First-principles data

| compound | system | theory | remark | base-10 logarithm of the per-site net rate in s⁻¹ at 150 °C, assuming no competing reactions | base-10 logarithm of the per-site net rate in s⁻¹ at 250 °C, assuming no competing reactions | base-10 logarithm of the per-site net rate in s⁻¹ at 350 °C, assuming no competing reactions |
|---|---|---|---|---|---|---|
| amorphous SiO₂ film surface with an areal OH density of 4.1/nm² | reaction O-H* + Ru(EtCp)2 → O-Ru(EtCp)* + EtCpH (Ru(EtCp)2 = bis(ethylcyclopentadienyl)ruthenium) at a full inhibitor layer of 2,2,6,6-tetramethyl-3,5-heptanedione (enol) (bound by Hthd + OH* → C11H19O2* + H2O; 1.4 per nm²), 1.45 nm² slab cell, gas phase at 10 Pa | transition-state theory on rev-vdW-DF2//r²SCAN+rVV10 | not checked against measurements; one patch of a glass that a learned potential made; the reference layer relaxed to a lower form; the slab has a lower form; with estimated vibrations | -34.3 | -27.7 | -23.5 |